| Crystal | Symmetry | Method | Near-Fermi-level density of states (DOS, window half-width ≈ 0.4 eV) [states/eV per atom] |
|---|---|---|---|
| SnSc3N2 | #194 | r²SCAN | 0.247 |